| Compound | Space group | Functional | Magnetization M [Bohr magnetons per atom] |
|---|---|---|---|
| Ba2InOSr | P4/mmm | r²SCAN+rVV10 | 0.00 |
| Se2Th | Pnma | rev-vdW-DF2 | 0.00 |
| AlCsGe3O8 | P-1 | r²SCAN | 0.00 |
| Au3CsH2P2 | P-3m1 | r²SCAN+rVV10 | 0.00 |